With PBEsol, we obtain for AlGa₂ScN₄ (P4̄2m, #111) (remark: doubtful: it includes the strain energy of another functional's geometry) a formation energy of -1.04 eV per atom.
Calculations on In₂Sb₂Se₃Te₃ (Imm2, #44) with r2SCAN yield a formation energy of -0.19 eV per atom.